At the HISS level, a (001)-oriented surface of InP (indium(III) phosphide) (P4$_2$/mnm) (6.2 Å thick) shows a theoretical band gap of 1.4 eV. When InP (phase not stated) is measured, the band gap is 1.35 eV (p-type layer).

According to DD-RSH-CAM, K2Mg2AsSb (P4mm) has a theoretical band gap of 2.0 eV.

At the AM05 level, NiSO (P4/nmm) shows a theoretical band gap of 0.0 eV.

At the PBE0 level, Ag$_2$SiTe$_3$ (Cmc2$_1$) shows a theoretical band gap of 2.0 eV.

According to r²SCAN, the Co$_3$Mn$_2$Ta(010) surface (Cmmm) (6.2 Å thick) has a theoretical band gap of 0.0 eV.

At the HSE06+D3(BJ) level, a two-dimensional structure of Nb$_2$HfTe$_6$ (C2/m) (1-layer) shows a theoretical band gap of 0.0 eV.

At the HISS level, Zn$_2$CaSrSi$_2$ (P-3m1) shows a theoretical band gap of 0.0 eV.

According to HSE06, a (0001) film of Ti3W4 (about 13 Å thick ({111} on the underlying cubic axes), with Ta for the outermost W) has a theoretical band gap of 0.0 eV.

At the HSE06 level, a (10-10) film of Ca2YGa6 (about 13 Å thick ({11-20} on the underlying hexagonal axes)) shows a theoretical band gap of 0.0 eV.

At the HSE06 level, Zn$_4$SSe$_2$Te (Amm2) shows a theoretical band gap of 1.7 eV.

According to HSE06, Bi$_3$Li$_3$La$_3$Sb (Cc) has a theoretical band gap of 0.7 eV.

According to PBEsol+DMFT, Nb$_{11}$Hf (Cmmm) has a theoretical band gap of 0.0 eV.